Simulation summary

Compound; Case; Functional; Remark; Result
free-standing (01-12)-cut membrane of corundum-structured Ga2O3 (R-3c) comprising 14 cationic layers; Miller indices referred to a 5.0 × 5.0 × 13.4 Å cell, clean surface; r²SCAN+rVV10; not checked against measurements; "mean cation Bader charge in cation layer 1 (counted from the surface, mean of both faces) 1.92 e; mean cation Bader charge in cation layer 2 (counted from the surface, mean of both faces) 1.96 e; mean cation Bader charge in cation layer 3 (counted from the surface, mean of both faces) 1.98 e; mean cation Bader charge in cation layer 4 (counted from the surface, mean of both faces) 1.98 e; mean cation Bader charge in cation layer 5 (counted from the surface, mean of both faces) 1.98 e; mean cation Bader charge in cation layer 6 (counted from the surface, mean of both faces) 1.98 e"
free-standing wz-AlN(0001) (bulk space group P6_3mc, thickness of 6 cation layers); 2×2 cell, with 1 × (N³⁻ added on the positive face and N³⁻ taken off on the negative face) per 33 Å² cell; r²SCAN+rVV10; not checked against measurements; "mean cation Bader charge in cation layer 1 (counted from the polarization's positive face) 2.37 e; mean cation Bader charge in cation layer 2 (counted from the polarization's positive face) 2.41 e; mean cation Bader charge in cation layer 3 (counted from the polarization's positive face) 2.42 e; mean cation Bader charge in cation layer 4 (counted from the polarization's positive face) 2.42 e; mean cation Bader charge in cation layer 5 (counted from the polarization's positive face) 2.42 e; mean cation Bader charge in cation layer 6 (counted from the polarization's positive face) 2.29 e"
t-Hf0.5Zr0.5O2 (001) slab in vacuum (P42/nmc, 8 cation layers); indexing cell 3.6 × 3.6 × 5.2 Å, alternate-plane Hf/Zr order, substitution per face: 2 × (2 F for one O) per 26 Å²; r²SCAN+rVV10; "not checked against measurements; the film left that phase as it relaxed, and what it became depends on the search"; "mean cation Bader charge in cation layer 1 (counted from the surface, mean of both faces) 2.79 e; mean cation Bader charge in cation layer 2 (counted from the surface, mean of both faces) 2.67 e; mean cation Bader charge in cation layer 3 (counted from the surface, mean of both faces) 2.69 e; mean cation Bader charge in cation layer 4 (counted from the surface, mean of both faces) 2.68 e"
freestanding HfO2 membrane with (110) faces and 8 cation layers, derived from the polar oIII polymorph (Pca2_1); polar axis along c, 1 HF adsorbed on each surface per 36 Å² cell; r²SCAN+rVV10; not checked against measurements; "mean cation Bader charge in cation layer 1 (counted from the surface, mean of both faces) 2.64 e; mean cation Bader charge in cation layer 2 (counted from the surface, mean of both faces) 2.66 e; mean cation Bader charge in cation layer 3 (counted from the surface, mean of both faces) 2.66 e; mean cation Bader charge in cation layer 4 (counted from the surface, mean of both faces) 2.66 e"
a free-standing (01-12) film of 7 cation layers cut from α (corundum, R-3c) Al2O3; indexed on a 4.8 × 4.8 × 13.0 Å cell, bare; r²SCAN+rVV10; not checked against measurements; "mean cation Bader charge in cation layer 1 (counted from the face with the higher vacuum level) 2.48 e; mean cation Bader charge in cation layer 2 (counted from the face with the higher vacuum level) 2.52 e; mean cation Bader charge in cation layer 3 (counted from the face with the higher vacuum level) 2.52 e; mean cation Bader charge in cation layer 4 (counted from the face with the higher vacuum level) 2.52 e; mean cation Bader charge in cation layer 5 (counted from the face with the higher vacuum level) 2.52 e; mean cation Bader charge in cation layer 6 (counted from the face with the higher vacuum level) 2.51 e"
a free-standing (011) film of 8 cation layers cut from polar orthorhombic (Pca21) ZrO2; polar axis c, with 1 × (O replaced by N on the positive face and O replaced by F on the negative face) per 38 Å² cell; r²SCAN+rVV10; not checked against measurements; "mean cation Bader charge in cation layer 1 (counted from the polarization's positive face) 2.56 e; mean cation Bader charge in cation layer 2 (counted from the polarization's positive face) 2.61 e; mean cation Bader charge in cation layer 3 (counted from the polarization's positive face) 2.65 e; mean cation Bader charge in cation layer 4 (counted from the polarization's positive face) 2.68 e; mean cation Bader charge in cation layer 5 (counted from the polarization's positive face) 2.68 e; mean cation Bader charge in cation layer 6 (counted from the polarization's positive face) 2.67 e"
free-standing wz-GaN(0001) (bulk space group P6_3mc, thickness of 5 cation layers); adsorbate-free; r²SCAN+rVV10; "not checked against measurements; it may have no barrier to the lower form; only metastable"; "mean cation Bader charge in cation layer 1 (counted from the polarization's positive face) 1.30 e; mean cation Bader charge in cation layer 2 (counted from the polarization's positive face) 1.61 e; mean cation Bader charge in cation layer 3 (counted from the polarization's positive face) 1.63 e; mean cation Bader charge in cation layer 4 (counted from the polarization's positive face) 1.64 e; mean cation Bader charge in cation layer 5 (counted from the polarization's positive face) 1.66 e"
free-standing rock-salt (Fm-3m) MgO(110) slab with 7 cation layers; adsorbate-free; r²SCAN+rVV10; not checked against measurements; "mean cation Bader charge in cation layer 1 (counted from the surface, mean of both faces) 1.65 e; mean cation Bader charge in cation layer 2 (counted from the surface, mean of both faces) 1.66 e; mean cation Bader charge in cation layer 3 (counted from the surface, mean of both faces) 1.67 e; mean cation Bader charge in cation layer 4 (counted from the surface, mean of both faces) 1.67 e"
free-standing rock-salt (Fm-3m) ZnO(100) slab with 12 cation layers; adsorbate-free; r²SCAN+rVV10; not checked against measurements; "mean cation Bader charge in cation layer 1 (counted from the surface, mean of both faces) 1.30 e; mean cation Bader charge in cation layer 2 (counted from the surface, mean of both faces) 1.31 e; mean cation Bader charge in cation layer 3 (counted from the surface, mean of both faces) 1.32 e; mean cation Bader charge in cation layer 4 (counted from the surface, mean of both faces) 1.32 e; mean cation Bader charge in cation layer 5 (counted from the surface, mean of both faces) 1.32 e; mean cation Bader charge in cation layer 6 (counted from the surface, mean of both faces) 1.32 e"